Calculated properties

LiNbRuSi (F-43m, no. 216) | PBEsol | shear modulus (Hill average) 95.64 GPa | Young's modulus (Hill average) 246.3 GPa | elastic constant C11 272.9 GPa | elastic constant C12 153.9 GPa | elastic constant C44 131.4 GPa
CuZnTe2 (P3m1) | SevenNet-l3i5 (machine-learned potential) | shear modulus (Hill average) 9.29 GPa | Young's modulus (Hill average) 26.08 GPa | elastic constant C11 57.61 GPa | elastic constant C12 43.36 GPa | elastic constant C13 32.57 GPa | elastic constant C33 75.06 GPa
Co3FeNi12 (P4/mmm, no. 123) | EAM (force field) | shear modulus (Hill average) 77.43 GPa | Young's modulus (Hill average) 202.5 GPa | elastic constant C11 229.9 GPa | elastic constant C12 147.7 GPa | elastic constant C13 148.3 GPa | elastic constant C33 228.9 GPa
Ag3MnTi4 (P4/mmm, no. 123) | MACE-MPA-0 (machine-learned potential) | shear modulus (Hill average) 33.43 GPa | Young's modulus (Hill average) 91.33 GPa | elastic constant C11 168.5 GPa | elastic constant C12 66.10 GPa | elastic constant C13 103.5 GPa | elastic constant C33 139.0 GPa
Ag2SrO2 (P-3m1) | MACE-MPA-0 (machine-learned potential) | shear modulus (Hill average) 30.10 GPa | Young's modulus (Hill average) 80.45 GPa | elastic constant C11 119.5 GPa | elastic constant C12 54.87 GPa | elastic constant C13 70.46 GPa | elastic constant C33 108.0 GPa
LaPt2Al2 (P4/nmm) | SevenNet-0 (machine-learned potential) | shear modulus (Hill average) 12.78 GPa | Young's modulus (Hill average) 36.78 GPa | elastic constant C11 121.4 GPa | elastic constant C12 81.39 GPa | elastic constant C13 98.51 GPa | elastic constant C33 111.0 GPa
Ge6PbSi5 (C222, no. 21) | PET-OMat-S (machine-learned potential) | shear modulus (Hill average) 42.47 GPa | Young's modulus (Hill average) 103.9 GPa | Poisson's ratio (Hill average) 0.223 | longitudinal speed of sound in a polycrystal 5.075 km/s | transverse speed of sound in a polycrystal 3.030 km/s | elastic Debye temperature 348.9 K
Pt2MoTeSe5 (Cm) | MACE-MPA-0 (machine-learned potential) (remark: doubtful: it relaxed to a cell whose proportions differ from the given one's by over 8%) | shear modulus (Hill average) 11.09 GPa | Young's modulus (Hill average) 29.21 GPa | Poisson's ratio (Hill average) 0.317 | longitudinal speed of sound in a polycrystal 2.343 km/s | transverse speed of sound in a polycrystal 1.212 km/s | elastic Debye temperature 138.8 K
BiCsNa2 (Fm-3m, no. 225), with the lattice vectors of CsNa2Sb | MACE-MPA-0 (machine-learned potential) | shear modulus (Hill average) 8.17 GPa | Young's modulus (Hill average) 21.33 GPa | elastic constant C11 32.24 GPa | elastic constant C12 11.40 GPa | elastic constant C44 6.93 GPa | Poisson's ratio (Hill average) 0.306
As2CuK4Rb (R-3m, no. 166), with the lattice vectors of RbK4CuSb2 | r2SCAN | shear modulus (Hill average) 4.17 GPa | Young's modulus (Hill average) 10.51 GPa | elastic constant C11 21.15 GPa | elastic constant C12 8.64 GPa | elastic constant C13 2.85 GPa
Al3Ga3P2Sb4 (Cm, no. 8) | PET-OMAD-S (machine-learned potential) | shear modulus (Hill average) 29.97 GPa | Young's modulus (Hill average) 76.59 GPa | Poisson's ratio (Hill average) 0.278 | Vickers hardness (empirical estimate) 4.526 GPa | longitudinal speed of sound in a polycrystal 4.638 km/s | transverse speed of sound in a polycrystal 2.574 km/s
BaCo2Sn2 (I4/mmm, no. 139) | PET-OMat-S (machine-learned potential) | shear modulus (Hill average) 23.69 GPa | Young's modulus (Hill average) 61.86 GPa | elastic constant C11 101.2 GPa | elastic constant C12 30.92 GPa | elastic constant C13 42.43 GPa | elastic constant C33 57.53 GPa